## hexagonal GaPd₂Sr (P6₃/mmc), neutral vacant Sr site (Va_{Sr}), 32-atom cell
SOGGA results
density of states within about 0.4 eV of the Fermi energy: 0.445 states/eV per atom

## tetragonal ZrLaSi (P4/nmm)
vdW-DF2 results
density of states within about 0.4 eV of the Fermi energy: 1.216 states/eV per atom

## tetragonal Bi₂Mn₂Ba (I4/mmm)
hybrid DFT (HSE06) results
remark: not the ground state
net spin moment: 1.9 μB/atom

## wolframite-type WMgO₄, Br at the O position (Br_{O}) (next to 1 W), 1 in 16
DFT-LDA results
remark: doubtful: it includes the strain energy of another functional's geometry
substitution energy: 5.4 eV

## tetragonal AlGa₂In₂As₅ (100) surface (I4̄m2), 8.2 Å film
hybrid DFT (HSE06) results
ionization potential (IP): 5.4 eV

## orthorhombic Ag₆La₅Sr (010) surface (Cmmm), 8.0 Å film
SOGGA results
density of states within about 0.2 eV of the Fermi energy: 1.161 states/eV per atom

## trigonal Zr₆SiSb₂ (P31m)
hybrid DFT (HSE06) results
density of states within about 0.4 eV of the Fermi energy: 0.385 states/eV per atom

## orthorhombic Pt₅Ti (100) surface (Cmmm), 9.7 Å film
hybrid DFT (HSE06) results
density of states within about 0.2 eV of the Fermi energy: 0.537 states/eV per atom

## TaW3S4Se4 (Pmm2), Sb substituting for Se (next to 3 W), 1 in 8
r²SCAN+D3(BJ) results
lattice parameter a: 3.283 Å
lattice constant b: 12.74 Å
c-axis lattice parameter: 5.698 Å
avg. dopant–NN distance (3 neighbors): 2.750 Å
relative variation of the volume per atom: 1.230 %

## trigonal Ta₄Ba₅O₁₅ (P3̄m1), Re at the Ta position (Re_{Ta}) (3-fold site), 1 in 4
PBE0 results
net spin magnetization integrated over the cell: 2 μ_B
largest local magnetic moment (spin contribution): 1.507 μ_B

## trigonal PtBaTeO₆ (P312)
optPBE-vdW results
remark: doubtful: it includes the strain energy of another functional's geometry
ΔE_f: -1.6 eV per atom

## monoclinic PtIr₃Ge₄ (Pm), Sb at the Ge position (Sb_{Ge}) (next to 4 Ir and 2 Pt), 1 in 16
vdW-DF-cx results
remark: doubtful: it includes the strain energy of another functional's geometry
substitution energy: 0.4 eV